Computed values

gas-phase reaction AlCl2(Me-amd) → AlCl(Me-amd) + Cl, Me-amd: N,N'-dimethylacetamidinato | ωB97M-V//PBE0-D3(BJ) (remark: not checked against measurements; a structure keeps a stray imaginary mode) | bond dissociation enthalpy at 298 K 531.3 kJ/mol | Gibbs energy of reaction at 298 K and 1 bar 491 kJ/mol | Gibbs energy of reaction at 500 K and 1 bar 463 kJ/mol | Gibbs energy of reaction at 700 K and 1 bar 434 kJ/mol
isolated neutral C–La diatomic system, most stable electronic state found, E = 0 for the dissociated atoms | scalar-relativistic r²SCAN (remark: not checked against measurements) | interaction energy (0.45 Å apart) 931.5 eV | interaction energy (0.5 Å apart) 687.5 eV | interaction energy (0.6 Å apart) 390.9 eV | interaction energy (0.7 Å apart) 235.8 eV
reaction Ru(tmm)(CO)3(g) + 11/2 O2(g) → Ru(s) + 7 CO2(g) + 3 H2(g), tmm: trimethylenemethane | ωB97M-V with measured sublimation enthalpies (remark: this method missed its lab check) | reaction enthalpy at 298 K -24.42 eV
otherwise H-covered Si(001)-2×1 with unrebonded SB steps, reaction CH3* + H* → CH4(g) (recombinative desorption) at two neighbouring atoms of a step's edge (Si-CH3 and Si-H), 4.73 nm² cell | transition-state theory on r²SCAN+rVV10 (remark: this method missed its lab check on barriers; a spin crossing wasn't calculated; a state with two lone dangling bonds may have a lower, spin-polarized form) | log10 of the rate constant of crossing the barrier in s⁻¹ (400 °C) -8.8 | log10 of the rate constant of crossing the barrier in s⁻¹ (600 °C) -3.8 | log10 of the rate constant of crossing the barrier in s⁻¹ (800 °C) -0.6 | log10 of the rate constant of crossing the barrier in s⁻¹ (1000 °C) 1.5
CH<sub>3</sub>NH* → CH<sub>3</sub>N* + H* on Mo(111) | r²SCAN+rVV10//rev-vdW-DF2 (remark: the same calculation in rev-vdW-DF2 missed its lab check) | activation barrier from the adsorbed reactant 1.07 eV
V_Zn + 2H complex near the amorphous HfO<sub>2</sub>/amorphous InGaZn<sub>4</sub>O<sub>7</sub> interface, at a depth of 2.2 Å in amorphous InGaZn<sub>4</sub>O<sub>7</sub> from interface 1 | r2SCAN meta-GGA (remark: one site in one model; the glass itself may hold the carrier; the passivant doesn't stay bonded at the defect; the defect moves or rebonds away from this site; includes a wider rearrangement of the stack; the same calculation in HSE06 missed its lab check) | transition level above valence band of amorphous InGaZn4O7 (+3/0) 0.49 eV
amorphous HfO<sub>2</sub> surface with an OH density of 6.7 nm⁻², reaction O-H* + RuO4 → O-RuO3(OH)*, 1.19 nm² slab cell, gas phase at 10 Pa | transition-state theory on HSE06-D3(BJ)//r²SCAN+rVV10 (remark: r2SCAN+rVV10 missed its lab check on sticking probabilities; a structure isn't fully relaxed; one patch of a glass that a learned potential made) | Arrhenius activation energy of the reaction from the adsorbed state (250 °C) 1.43 eV | log10 of the rate constant of the reaction from the adsorbed state in s⁻¹ (250 °C) -2.4 | log10 of the forward rate per site in s⁻¹, ignoring the reverse reaction (250 °C) -7.7
the reaction RuCl(CO)2* → Ru(CO)2* + Cl* on Ru/Si-terminated CsCl-type RuSi(110) | r²SCAN+rVV10//rev-vdW-DF2 (remark: the same calculation in rev-vdW-DF2 missed its lab check; the saddle is mainly another motion than the bond's breaking) | activation barrier from the adsorbed reactant 0.38 eV
InAs (F-43m) with Te replacing 3.12% of the As atoms (5.6×10²⁰ cm⁻³), regular array of uncharged dopant atoms, r2SCAN+rVV10-optimized cell of the undoped host, spin-orbit effects omitted | r2SCAN meta-GGA (remark: not checked against measurements) | band velocity relative to the undoped band's (corrected for the array's band folding, at the Fermi surface) 0.99 | spectral weight kept by the unfolded band (at the Fermi surface) 99 % | share of the band on Te (at the Fermi surface) 1.6 % | share of the band on the replaced atom before doping (at the Fermi surface) 1.1 %
gas-phase reaction Hf(NMe2)4 + H2S → Hf(NMe2)3(SH) + HNMe2 | ωB97M-V//PBE0-D3(BJ) (remark: not checked against measurements) | reaction enthalpy at 298 K -40.3 kJ/mol | Gibbs energy of reaction at 298 K and 1 bar -46 kJ/mol | Gibbs energy of reaction at 500 K and 1 bar -51 kJ/mol | Gibbs energy of reaction at 700 K and 1 bar -56 kJ/mol
a-InGaZnO (In:Ga:Zn = 4:2:3), O atom (neighbours In at 2.16 Å (which has 5 O), In at 2.27 Å (5 O), In at 2.29 Å (6 O), In at 2.38 Å (6 O); 2.02 Å from the defect) at an O vacancy (charge +2; the missing O was bonded to 3 In and 1 Ga; nearest metals In at 2.0 Å, In at 2.4 Å, In at 2.7 Å, Ga at 2.9 Å and In at 3.2 Å), broadening of 1 eV, energy axis shifted so the ZnO peak matches experiment | r²SCAN with half a core hole (remark: not checked against measurements; a learned potential made the glass) | peak cross-section of the O K-edge absorption (1st of 2 peaks) 1.16 Mb | peak cross-section of the O K-edge absorption (2nd of 2 peaks) 0.79 Mb
bare TiN(100) surface, reaction RuCp2 → C10H9Ru* + H* (by C-H scission, with the H going to the surface's N; RuCp2 = bis(cyclopentadienyl)ruthenium) at a full inhibitor layer of acetylacetone (enol) (bound by Hacac → C5H7O2* + ½ H2; 3.4 per nm²), 1.78 nm² supercell | optB88-vdW//r²SCAN+rVV10 (remark: not checked against measurements; from a constrained structure, not a true saddle) | transition-state energy (relative to the separated reactants) 5.05 eV | activation barrier (from the adsorbed state) 5.76 eV | shift of the transition-state energy by the inhibitor (inhibited less uninhibited surface, each at its best site) 4.74 eV